Task: estimate the HSE06 result for WAl(1 1 0) in P4/nmm (film 11.5 angstroms in thickness).
Answer: calculated band gap 0.00 eV